HgGeSb2 in I-42d, tetragonal | PET-OMat-S+D3(BJ) (machine-learned potential) | heat of formation 0.15 eV/atom
In7AlSb8 in P1, triclinic, neutral Sb vacancy defect (VSb) (site 4 of 8), 32-atom cell, from the pure elements | optB86b-vdW (remark: doubtful: it includes the strain energy of another functional's geometry) | defect formation enthalpy ΔHf 2.32 eV
Fe3B4 in Immm, orthorhombic, substitutional Ga on the B site (GaB) (9-fold site), 1 in 20 | DFT (r2SCAN) | substitution energy 2.57 eV
(11-20)-oriented LiBa2CuP2 surface in P-6m2, hexagonal, 4.3 Å film | hybrid DFT (HSE06) | computed minimum direct band gap 1.028 eV
Co2AgAl in P-6m2, hexagonal, substitutional Zn on the Ag site (ZnAg), 1 in 9 | DFT (PBEsol) | N(E) within ~0.4 eV of EF 1.142 states/eV per atom
(110)-oriented Zr5MoRh4 surface in P4/mmm, tetragonal, 9.3 Å film | DFT (r2SCAN) | average distance from each atom to its closest neighbor 2.715 Å | slab thickness between the outermost nuclei 7.135 Å | shortest interatomic contact 2.607 Å
CsMo3S3 in P63/m, (0001) surface, 4.4 Å film | PET-MAD-S 1.6 (machine-learned potential) | surface energy σ 0.88 J m-2
K2NaCrH6 in Fm-3m, cubic | DFT (PBEsol) | computed band gap Eg 2.01 eV